PBE0-D3(BJ)//ωB97X-D3(BJ) gives gas-phase SrH2 fragmenting into SrH and atomic hydrogen (remark: not checked against measurements) a bond dissociation energy at 0 K of 2.26 eV.
B2GP-PLYP-D3(BJ)//ωB97X-D3(BJ) gives the gas-phase dissociation GeEtCl → GeCl + C2H5 (remark: not checked against measurements) a bond dissociation energy at 0 K of 2.53 eV.
B2GP-PLYP-D3(BJ)//ωB97X-D3(BJ) predicts that the gas-phase dissociation InO(OH) → In(OH) + O (remark: not checked against measurements) has a bond dissociation energy at 0 K of 2.34 eV.
r2SCAN-D4//ωB97X-D3(BJ) gives the gas-phase dissociation SFBr → SF + Br (remark: not checked against measurements) a bond dissociation energy at 0 K of 2.39 eV.
PBE0-D3(BJ)//ωB97X-D3(BJ) gives the gas-phase dissociation Si(NHtBu) → Si + NHtBu (remark: not checked against measurements) a bond dissociation energy at 0 K of 4.14 eV.
B2GP-PLYP-D3(BJ)//ωB97X-D3(BJ) predicts that gas-phase SiF3O fragmenting into SiOF2 and atomic fluorine (remark: not checked against measurements) has a bond dissociation energy at 0 K of 4.13 eV.
PBE0-D3(BJ)//ωB97X-D3(BJ) gives the gas-phase dissociation SnH3Ph → SnH3 + Ph (remark: not checked against measurements) a bond dissociation energy at 0 K of 3.19 eV.
CCSD(T)//ωB97X-D3(BJ) predicts that vapor-phase AlH(NCO) splitting into neutral AlH and NCO fragments (remark: not checked against measurements) has a bond dissociation energy at 0 K of 3.78 eV.
r2SCAN-D4//ωB97X-D3(BJ) gives the gas-phase dissociation InFBr → InBr + F (remark: not checked against measurements) a bond dissociation energy at 0 K of 2.95 eV.
B2GP-PLYP-D3(BJ)//ωB97X-D3(BJ) gives the gas-phase dissociation n-C3F7 → C2F4 + CF3 (parent molecule: heptafluoropropyl radical) (remark: not checked against measurements) a bond dissociation energy at 0 K of 1.73 eV.
PBE0-D3(BJ)//ωB97X-D3(BJ) gives the gas-phase dissociation Hf(tBu)Cl3 → Hf(tBu)Cl2 + Cl (remark: not checked against measurements) a bond dissociation energy at 0 K of 5.34 eV.
ωB97M-V//ωB97X-D3(BJ) predicts that gas-phase SO2H2 fragmenting into HSO2 and atomic hydrogen (remark: not checked against measurements) has a bond dissociation energy at 0 K of 2.93 eV.
B2GP-PLYP-D3(BJ)//ωB97X-D3(BJ) gives the gas-phase dissociation ZrCl4(SMe2) → ZrCl4 + Me2S (remark: not checked against measurements) a bond dissociation energy at 0 K of 0.88 eV.
PBE0-D3(BJ)//ωB97X-D3(BJ) predicts that the gas-phase dissociation Si(iPr)Cl2 → SiCl2 + iPr (remark: not checked against measurements) has a bond dissociation energy at 0 K of 1.84 eV.
ωB97M-V//ωB97X-D3(BJ) gives the gas-phase dissociation ZnEt(OtBu) → ZnEt + OtBu (remark: not checked against measurements) a bond dissociation energy at 0 K of 3.78 eV.
B2GP-PLYP-D3(BJ)//ωB97X-D3(BJ) predicts that gas-phase CH3CHF fragmenting into CH3CH and atomic fluorine (parent molecule: 1-fluoroethyl radical) (remark: not checked against measurements; a ground state's spin is unsure) has a bond dissociation energy at 0 K of 5.16 eV.
ωB97M-V//ωB97X-D3(BJ) gives vapor-phase Sn(OH)3 splitting into neutral Sn(OH)2 and OH fragments (remark: not checked against measurements) a bond dissociation energy at 0 K of 1.76 eV.
CCSD(T)//ωB97X-D3(BJ) gives the gas-phase dissociation Te(tBu) → Te + tBu (remark: not checked against measurements) a bond dissociation energy at 0 K of 2.00 eV.
ωB97M-V//ωB97X-D3(BJ) predicts that the dissociation of gaseous Hf(OH) into Hf and OH (remark: not checked against measurements; an atom's spin-orbit lowering may be too small) has a bond dissociation energy at 0 K of 5.64 eV.
B2GP-PLYP-D3(BJ)//ωB97X-D3(BJ) gives gas-phase WF4(OH) fragmenting into WF3(OH) and atomic fluorine (remark: not checked against measurements) a bond dissociation energy at 0 K of 4.83 eV.
PBE0-D3(BJ)//ωB97X-D3(BJ) predicts that the gas-phase dissociation Si(CH2tBu)Cl3 → Si(CH2tBu)Cl2 + Cl (remark: not checked against measurements) has a bond dissociation energy at 0 K of 4.62 eV.
ωB97M-V//ωB97X-D3(BJ) gives the gas-phase dissociation EtPO3H2 → PO(OH)2 + C2H5 (parent molecule: ethylphosphonic acid) (remark: not checked against measurements) a bond dissociation energy at 0 K of 3.90 eV.
r2SCAN-D4//ωB97X-D3(BJ) predicts that the gas-phase dissociation SnMe2Br2 → SnMe2Br + Br (remark: not checked against measurements) has a bond dissociation energy at 0 K of 3.44 eV.
r2SCAN-D4//ωB97X-D3(BJ) gives the gas-phase dissociation NbOCl3 → NbOCl2 + Cl (remark: not checked against measurements) a bond dissociation energy at 0 K of 4.61 eV.
ωB97M-V//ωB97X-D3(BJ) predicts that the gas-phase dissociation NbO(OMe)2 → Nb(OMe)2 + O (remark: not checked against measurements) has a bond dissociation energy at 0 K of 7.13 eV.
r2SCAN-D4//ωB97X-D3(BJ) predicts that gas-phase V(O)H2 fragmenting into VH2 and atomic oxygen (remark: not checked against measurements) has a bond dissociation energy at 0 K of 6.64 eV.
ωB97M-V//ωB97X-D3(BJ) gives the gas-phase dissociation V(OiPr)3 → V(OiPr)2 + OiPr (remark: not checked against measurements) a bond dissociation energy at 0 K of 3.50 eV.
ωB97M-V//ωB97X-D3(BJ) predicts that the dissociation of gaseous Rh(PF3) into Rh and PF3 (remark: not checked against measurements; a ground state's spin is unsure; an atom's spin-orbit lowering may be too small) has a bond dissociation energy at 0 K of 2.27 eV.
PBE0-D3(BJ)//ωB97X-D3(BJ) predicts that the gas-phase dissociation HfMeCl → HfMe + Cl (remark: not checked against measurements) has a bond dissociation energy at 0 K of 5.20 eV.
PBE0-D3(BJ)//ωB97X-D3(BJ) predicts that the gas-phase dissociation LiMe → Li + CH3 (remark: not checked against measurements) has a bond dissociation energy at 0 K of 1.84 eV.
PBE0-D3(BJ)//ωB97X-D3(BJ) predicts that gas-phase WI2 fragmenting into WI and atomic iodine (remark: not checked against measurements) has a bond dissociation energy at 0 K of 3.19 eV.
B2GP-PLYP-D3(BJ)//ωB97X-D3(BJ) predicts that the gas-phase dissociation SnCl2(NEtMe) → SnCl(NEtMe) + Cl (remark: not checked against measurements) has a bond dissociation energy at 0 K of 2.13 eV.